Simulation summary

Calculations on MgTiSe3 (Cm) with r²SCAN+rVV10 (remark: doubtful: the gap is so narrow that the bands may be crossed or inverted) yield a calculated minimum direct band gap of 0.093 eV.
With HSE06@PBE, we obtain for NaReO4 (I41/a) a calculated minimum direct band gap of 5.157 eV.